First-principles data

With DD-PBE0 on HSE06 geometries, we obtain for the (Si_Al–Ca_Al) defect complex in alpha-Al2O3 (charge +2, spin 1, about C1 symmetry, nucleus: O with 4 Al at 1.88 to 2.15 Å and 1 O at 2.13 Å, 7.14 Å from the atom with the most spin) a Fermi contact hyperfine coupling a_iso of ¹⁷O of -32.3 MHz, a ¹⁷O dipolar hyperfine coupling T (A∥ = a_iso + 2T) of -41.6 MHz, a quadrupolar coupling constant χ of oxygen-17 of -8.83 MHz and a Voronoi atomic spin population ρ of 0.505 electrons.

With r2SCAN on HSE06 geometries, we obtain for In_Hf in ferroelectric orthorhombic HfO2 (charge +1, spin 1, about C1 symmetry, nucleus: O with 3 Hf at 2.06 to 2.15 Å, 2.73 Å from the atom with the most spin) (remark: a lower, rearranged state exists; the electron may be partly the host's own; in a test radical the isotropic part was over 25% off the all-electron value) a Fermi contact hyperfine coupling a_iso of ¹⁷O of -4.75 MHz and a ¹⁷O dipolar hyperfine coupling T (A∥ = a_iso + 2T) of -5.32 MHz.

With DD-PBE0 on HSE06 geometries, we obtain for Cr on Zr's site in monoclinic ZrO2 [P21/c] (charge -2, spin 2, about C1 symmetry, nucleus: O with 1 Cr at 2.12 Å and 3 Zr at 2.14 to 2.25 Å, 2.12 Å from the atom with the most spin) a Fermi contact hyperfine coupling a_iso of ¹⁷O of 0.99 MHz, a ¹⁷O dipolar hyperfine coupling T (A∥ = a_iso + 2T) of -0.62 MHz, a quadrupolar coupling constant χ of oxygen-17 of -1.06 MHz and a Voronoi atomic spin population ρ of 0.024 electrons.